Simulation summary

We ran DFT (LDA) on the (001) surface plane of RuZnO₄ (P2/c) (5.0 Å slab) and found that its calculated band-gap energy is 0.00 eV.
When the (100) surface of RhCo2Pt (I-4m2) (5.5 Å film) is calculated with DFT-r2SCAN, the mean distance to the closest neighbouring atom is 2.575 Å, the extent of the slab's atomic coordinates along the surface normal is 3.757 Å and the shortest interatomic distance is 2.557 Å.
We ran DFT-HSE06 on the (110) surface of Ti5Ni3 (P4/mmm) (4.2 Å film) and found that its DOS within ~0.2 eV of E_F is 0.521 states/eV per atom.
We ran DFT-r2SCAN on the (001) surface plane of Ti₅MoMn₆ (Immm) (6.2 Å slab) (remark: doubtful) and found that its vacuum work function is 4.51 eV.
We ran HISS on a neutral Au vacancy in Pt9AuCu2 (P4/mmm) (48-atom cell) and found that its DOS within ~0.4 eV of E_F is 0.564 states/eV per atom.
When the (110) surface plane of HfNiGe (F4̄3m) (8.2 Å slab) is calculated with r²SCAN+rVV10, the calculated lowest direct band-gap energy E_dir is 0.348 eV.
We ran DFT (LDA) on a sheet of BiSbSeTe2 (remark: doubtful: it includes the strain energy of another functional's geometry) and found that its ΔE_f is -0.16 eV/atom.
We ran MACE-MPA-0 (machine-learned potential) on a neutral potassium vacancy (V_K) (site 1 of 2) in K₄RuN₆O₁₂ (R3̄) (relative to the pure elements, supercell of 46 atoms) and found that its E_f is 3.07 eV.